NaInSe2 (space group R-3m) | r²SCAN+rVV10 | dn_avg/dP 1.75 10⁻³ per GPa | largest stress-optical coefficient 12.05 per TPa | maximum acousto-optic figure of merit M_2 for longitudinal waves 12.66 10⁻¹⁵ s³/kg | maximum n⁷p²/(ρv) for Brillouin scattering 180 10⁻⁹ m² s/kg
AlLiK2P2 (space group Ibam) | r²SCAN+rVV10 | dn_avg/dP 2.02 10⁻³ per GPa | largest stress-optical coefficient 16.91 per TPa | maximum acousto-optic figure of merit M_2 for longitudinal waves 4.00 10⁻¹⁵ s³/kg | maximum n⁷p²/(ρv) for Brillouin scattering 211.1 10⁻⁹ m² s/kg
InS (indium monosulfide) (space group Pbca) | r2SCAN meta-GGA | dn_avg/dP 128.72 10⁻³ per GPa | largest stress-optical coefficient 76.31 per TPa | maximum acousto-optic figure of merit M_2 for longitudinal waves 388.57 10⁻¹⁵ s³/kg | maximum n⁷p²/(ρv) for Brillouin scattering 4863.3 10⁻⁹ m² s/kg